Simulation summary

Hf3ZrMn2GaSb2 (Amm2)
functional: DFT-r2SCAN
remark: not the ground state
formation energy: -0.34 eV per atom

TiWGe<sub>4</sub> (#22)
functional: DFT-r2SCAN
formation energy: -0.09 eV per atom

ordered Mg<sub>0.5</sub>Zn<sub>0.5</sub>O (#129)
functional: DFT (LDA)
remark: doubtful: it includes the strain energy of another functional's geometry
formation energy: -2.20 eV per atom

Ni<sub>2</sub>Pt<sub>2</sub>AlSi<sub>7</sub> (#42)
functional: DFT-PBEsol
formation energy: -0.53 eV per atom

CdSnAsSb (#160)
functional: MS-PBEl
remark: doubtful: it includes the strain energy of another functional's geometry
formation energy: -0.05 eV per atom

BaSr<sub>2</sub>In<sub>3</sub>Sn<sub>3</sub>H<sub>3</sub> (#146)
functional: DFT-HSE06
formation energy: -0.46 eV per atom

Ca3Hg2As2P2 (Cm)
functional: DFT (LDA)
remark: doubtful: it includes the strain energy of another functional's geometry
formation energy: -0.76 eV per atom

CsCaSbBr6 (P312)
functional: DFT-r2SCAN
formation energy: -1.67 eV per atom

ScZr<sub>2</sub>Zn<sub>5</sub> (#139)
functional: DFT (LDA)
remark: doubtful: it includes the strain energy of another functional's geometry
formation energy: -0.27 eV per atom

FeAl<sub>3</sub>Si<sub>2</sub> (#60)
functional: PET-OMat-S (machine-learned potential)
formation energy: -0.26 eV per atom

NiCu (#12)
functional: PET-OMat-S (machine-learned potential)
formation energy: 0.02 eV per atom

Zr<sub>2</sub>Ta<sub>3</sub>Si<sub>4</sub> (#14)
functional: vdW-DF3-opt1
remark: doubtful: it includes the strain energy of another functional's geometry
formation energy: -0.81 eV per atom

Hf<sub>3</sub>ZrIn<sub>3</sub> (#176)
functional: DFT-r2SCAN
formation energy: -0.21 eV per atom

BaGa<sub>2</sub>Ge<sub>2</sub> (#139)
functional: r²SCAN-L
remark: doubtful: it includes the strain energy of another functional's geometry
formation energy: -0.37 eV per atom

Hf<sub>3</sub>ZrTi<sub>2</sub>S<sub>4</sub>Se<sub>8</sub> (#1)
functional: r²SCAN+D3(BJ)
formation energy: -1.57 eV per atom

Pt<sub>4</sub>AuCu (#123)
functional: vdW-DF3-opt2
remark: doubtful: it includes the strain energy of another functional's geometry
formation energy: -0.01 eV per atom

Mg<sub>3</sub>N<sub>2</sub> (magnesium nitride) (#167)
functional: DFT-r2SCAN
formation energy: -0.86 eV per atom
experimental value: Mg3N2 (Ia-3): formation enthalpy -115.2 kcal/mol (298 K)

Ta3TiRu2Rh2Co4Al4 (Fmm2)
functional: SCAN+rVV10
remark: doubtful: it includes the strain energy of another functional's geometry
formation energy: -0.77 eV per atom

Ir₂TbB₂ (Fddd)
functional: DFT-PBEsol
formation energy: -0.73 eV per atom

BaSrRu2Te2O12 (C2)
functional: DFT-HSE06
formation energy: -1.59 eV per atom

ordered HgSn<sub>0.5</sub>Ge<sub>0.5</sub>As<sub>2</sub> (#82)
functional: MACE-MPA-0+D3(BJ) (machine-learned potential)
formation energy: 0.07 eV per atom

ordered TiPtS<sub>3</sub>Te<sub>0.5</sub>Se<sub>0.5</sub> (#1)
functional: rev-vdW-DF2
remark: doubtful: it includes the strain energy of another functional's geometry
formation energy: -0.89 eV per atom

Be2Cd2Sn3PbAs8 (C2)
functional: PET-OMAD-S (machine-learned potential)
formation energy: -0.07 eV per atom

In₅Al₃Pd₂Ce (Cm)
functional: DFT-HSE06
remark: doubtful: it includes the strain energy of another functional's geometry
formation energy: -0.56 eV per atom